Simulation summary

| Crystal | Space group | System | Theory | Result |
|---|---|---|---|---|
| Bi3SbTe6 | Cm | sheet, 3 layers | PBE+D3(BJ) | average nearest-neighbor distance 3.063 Å; geometric thickness (center to center of the outermost atoms) 27.76 Å; mean interlayer d-spacing 10.12 Å |
| K5Sr2As3 | I4/mmm | (100) surface, 10.8 Å film | DFT (PBEsol) | average nearest-neighbor distance 3.222 Å; height difference between the highest and lowest nuclei in the film 8.834 Å; shortest interatomic distance 3.057 Å |
| ordered Ta0.5Nb0.5Al3 | #12 | (010) surface plane, t_film = 9.6 Å | DFT (PBE) | average nearest-neighbor distance 2.711 Å; height difference between the highest and lowest nuclei in the film 7.763 Å; shortest interatomic distance 2.662 Å |
| B2 CuY | - | (110) surface plane, t_film = 12.3 Å | DFT (PBE) | average nearest-neighbor distance 2.911 Å; height difference between the highest and lowest nuclei in the film 9.896 Å; shortest interatomic distance 2.849 Å |
| ordered CdSe0.4Te0.6 | #119 | (100) surface plane, t_film = 6.7 Å | DFT (PBEsol) | average nearest-neighbor distance 2.671 Å; height difference between the highest and lowest nuclei in the film 5.012 Å; shortest interatomic distance 2.598 Å |
| hexagonal close-packed osmium | - | (10-10) surface plane, t_film = 9.4 Å | DFT (PBEsol) | average nearest-neighbor distance 2.632 Å; height difference between the highest and lowest nuclei in the film 7.632 Å; shortest interatomic distance 2.613 Å |
| CN2Ti3 | #71 | (010) surface plane, t_film = 6.3 Å | DFT (PBEsol) | average nearest-neighbor distance 2.058 Å; height difference between the highest and lowest nuclei in the film 4.351 Å; shortest interatomic distance 2.000 Å |
| wurtzite cadmium selenide | #186 | (11-20) surface plane, t_film = 6.4 Å | DFT (r2SCAN) | average nearest-neighbor distance 2.605 Å; height difference between the highest and lowest nuclei in the film 4.650 Å; shortest interatomic distance 2.578 Å |
| NbS4Sc | #10 | nanosheet, thickness 1 layer | PBE+D3(BJ) | average nearest-neighbor distance 2.464 Å; geometric thickness (center to center of the outermost atoms) 2.917 Å; unit-cell edge length a 3.499 Å; b lattice parameter 6.147 Å |
| TiO2 | Pnma | (001) surface, 13.6 Å film | DFT (PBE) | average nearest-neighbor distance 1.855 Å; height difference between the highest and lowest nuclei in the film 12.29 Å; shortest interatomic distance 1.797 Å |
| CuZnO2 | P3m1 | (11-20) surface, 4.8 Å film | DFT (PBEsol) | average nearest-neighbor distance 1.863 Å; height difference between the highest and lowest nuclei in the film 3.253 Å; shortest interatomic distance 1.822 Å |
| AuCuAl4 | Cmme | (110) surface, 4.4 Å film | DFT (PBEsol) | average nearest-neighbor distance 2.525 Å; height difference between the highest and lowest nuclei in the film 2.802 Å; shortest interatomic distance 2.462 Å |